Calculated properties

Formula; Method; Remark; Exchange rate per path with a surface atom at 25 °C [s⁻¹]; Exchange rate per path with a surface atom at 100 °C [s⁻¹]; Exchange rate per path with a surface atom at 250 °C [s⁻¹]; Exchange rate per path with a surface atom at 400 °C [s⁻¹]
single Bi adatom on the Cu(100) surface; transition-state theory on RPBE with r²SCAN+rVV10's prefactor; "the same calculation in r2SCAN+rVV10 missed its lab check on barriers; the prefactor is assumed, and may be tenfold off"; 0.0048; 4.0; 8600; 610000